{"compound": "Si(001) with an overlayer of SiO2 (model 2)", "system": "Si atom (bonded to 2 O at 1.62 Å, 1 N at 1.70 Å and 1 Si at 2.39 Å; bonded to the added N; 0.9 Å into the Si from the interface) at a regular Si-Si bond with added NH (charge 0; 1.4 Å into the Si from the interface) in a stack", "method": "HSE06 ΔSCF", "remark": "atoms' shifts narrowly missed their lab check; one small model of the interface; the frozen core made Si's shifts 12% too large in test molecules", "EB(Si 2p, with defect) − EB(Si 2p, same atom without defect) [eV]": 0.34}
{"compound": "4H-SiC with SiO2 films on its polar faces (model 4)", "system": "Si atom (bonded to 1 O at 1.65 Å and 3 C at 1.87 to 1.91 Å; 0.7 Å into the 4H-SiC from the interface at the Si face (0001) of 4H-SiC) in a stack", "method": "PBEsol ΔSCF on HSE06 geometries", "remark": "atoms' shifts narrowly missed their lab check; one small model of the interface; the frozen core made Si's shifts 12% too large in test molecules", "EB − ⟨EB⟩ for Si 2p (average taken inside the 4H-SiC) [eV]": 0.57, "initial-state contribution to the Si 2p core-level shift relative to the mean line inside the 4H-SiC [eV]": 0.27, "ΔBE(Si 2p) from final-state screening (vs. 4H-SiC interior average) [eV]": 0.30}
{"compound": "diamond cubic Si", "space_group": "Fd-3m", "system": "B on Si's site next to interstitial Cu, charge 0, atom: Si with 1 B at 2.16 Å, 3 Si at 2.37 to 2.45 Å and 1 Cu at 2.48 Å, 2.2 Å from the defect", "method": "r2SCAN ΔSCF", "remark": "such values missed their lab check; one k-point can split like atoms by about 0.3 eV; the frozen core may make Si's shifts 10 to 20% too large", "change in silicon 2p binding energy from its perfect-crystal value [eV]": 0.20, "Si 2p BE shift due to initial-state effects, relative to the perfect lattice [eV]": 0.22, "final-state term of the Si 2p CLS (referenced to the defect-free bulk) [eV]": -0.02}